W₃PN₂ [P6̄2c] by rSCAN (remark: doubtful: it includes the strain energy of another functional's geometry) => WN–WP mixing energy (P6̄m2 endmembers as reference) 275.9 meV per atom